Computed values

crystal, space group, theory, modulus of elasticity in shear [GPa], E [GPa]
BiInSe2, P21/m, r2SCAN+rVV10, 14, 35
Lu2Mg5O8, I4/mmm, DFT-r2SCAN, 113, 273
BeAlCrO4, P4122, DFT-r2SCAN, 145, 356
InHf3S6, R-3, r2SCAN+rVV10, 20, 51